[HISS] orthorhombic SiSe₂, W(Si), 1 out of 16 (remark: doubtful): calculated maximum bandgap in the neighbourhood of the Fermi energy = 1.861 eV; vs experiment: undoped SiSe2 (phase not stated): band gap = 2.4 eV